At the r2SCAN+rVV10 level, the reaction BuSH → SBu* + H* (by S-H scission, opening one of the surface's Si-O bonds; BuSH = butanethiol) on methylated a-SiO2 (SiOCH model) with 2.8 Si-CH3 and 1.4 OH per nm² (simulation cell cross-section 1.45 nm²) (remark: one patch of a glass that a learned potential made; the slab may have a lower form) shows a Bader charge of the reacting Si atom at the transition state of 3.26 e, a Bader charge of the reacting O atom at the transition state of -1.56 e, a Bader charge of the reacting S atom at the transition state of -0.54 e and a Bader charge of the reacting H atom at the transition state of 0.45 e.